Calculated properties

According to r²SCAN, Mo_Ti in Ti2GaN (No. 194) (1 in 16) has a density of states within about 0.4 eV of the Fermi level of 0.421 states/eV per atom. According to r²SCAN, K on the Ti site (15-fold site) in Ti5Sn3 (P63/mcm) (1 in 20) has a lattice constant a of 8.073 Å, a lattice constant c of 5.502 Å, a mean distance from the doped site to its 15 nearest neighbours of 3.361 Å and a change in volume per atom of 2.960 %. According to HSE06, a (010)-oriented surface of BaScCuSe3 (No. 11) (8.0 Å film) has a mean distance to the nearest neighbour of 2.578 Å, a distance between the film's outermost nuclei of 6.888 Å and a shortest distance between two atoms of 2.366 Å. According to r2SCAN+SOC, a (010)-oriented surface of monoclinic RhBi2 (13.6 Å film) has a work function of 4.21 eV.